With r2SCAN+U, we obtain for LaMn2AuTe2O12 (P-1) a bulk modulus B0 of 120 GPa.